(1̄11) surface of monoclinic HfO₂, originally clean, then Cl-substituted (O replaced by 2 Cl, 0.8 per nm²), recoil ejection of HfCl from the surface, kick along the outward normal to the group HfCl as a whole with ligands that it shared with its neighbours, which has 6 Hf-O and 1 Cl-Hf bonds to the surface and whose Hf lies 2.45 Å below the highest atom, 1.31 nm² cell at 0 K, one trajectory after a recoil of 19.76 eV, the departing fragment being the kicked atoms with any ligands that hung on them, less any that have broken away by r2SCAN molecular dynamics -> rise of the departing fragment at 288.62 fs 6.53 Å